First-principles data

PBEsol gives SrZrO3 in its perovskite form ((001) epilayer with -3% biaxial strain, sp. gr. P21/m) (remark: not checked against measurements) a min. optical phonon freq. at Γ (20 atoms/cell, no NAC) of 73 cm^-1 and a frequency of the highest zone-center optical mode (20 atoms per cell, no LO/TO splitting) of 816 cm^-1.

PBEsol predicts that anatase TiO2 ((101) film at +3% biaxial strain, space group C2/m) (remark: not checked against measurements) has a min. optical phonon freq. at Γ (24 atoms/cell, no NAC) of 46 cm^-1 and a frequency of the highest zone-center optical mode (24 atoms per cell, no LO/TO splitting) of 787 cm^-1.

PBEsol gives a rutile-type TiO2–HfO2 superlattice with (001) interfaces (3/3 cation-layer stacking, stress-free, Pm symmetry) (remark: not checked against measurements; functionals give different space groups) a min. optical phonon freq. at Γ (36 atoms/cell, no NAC) of 45 cm^-1 and a frequency of the highest zone-center optical mode (36 atoms per cell, no LO/TO splitting) of 808 cm^-1.

PBEsol predicts that a rutile TiO2 supercell (8 formula units) containing 1 interstitial Li plus 1 Sc substituting for Ti (relaxed to zero stress, lowest-energy configuration sampled, SG P1) (remark: not checked against measurements) has a min. optical phonon freq. at Γ (25 atoms/cell, no NAC) of 50 cm^-1 and a frequency of the highest zone-center optical mode (25 atoms per cell, no LO/TO splitting) of 793 cm^-1.

PBEsol predicts that rock-salt MgO with 3 Be for Mg in 16 formula units (lowest arrangement found, stress-free, space group Cm) (remark: not checked against measurements) has a min. optical phonon freq. at Γ (32 atoms/cell, no NAC) of 183 cm^-1 and a frequency of the highest zone-center optical mode (32 atoms per cell, no LO/TO splitting) of 899 cm^-1.

PBEsol predicts that the Ruddlesden-Popper form of Ca2HfO4 ((001) film under -2% biaxial strain, Pbca) (remark: not checked against measurements) has a min. optical phonon freq. at Γ (28 atoms/cell, no NAC) of 66 cm^-1 and a frequency of the highest zone-center optical mode (28 atoms per cell, no LO/TO splitting) of 799 cm^-1.

PBEsol predicts that the Ruddlesden-Popper form of Ba4Hf3O10 (space group I4/mmm, zero stress) (remark: not checked against measurements; its symmetry isn't settled) has a min. optical phonon freq. at Γ (34 atoms/cell, no NAC) of 22 cm^-1 and a frequency of the highest zone-center optical mode (34 atoms per cell, no LO/TO splitting) of 813 cm^-1.

PBEsol predicts that rutile TiO2 with 2 Ti replaced by Al and 1 oxygen vacancy in a supercell of 16 formula units (lowest arrangement found, (101) film strained 50% of the way to the lattice of RuO2, space group P1) (remark: not checked against measurements; the rutile cell can't hold a distortion that may lower it; for one orientation of the dopants) has a min. optical phonon freq. at Γ (47 atoms/cell, no NAC) of 53 cm^-1 and a frequency of the highest zone-center optical mode (47 atoms per cell, no LO/TO splitting) of 888 cm^-1.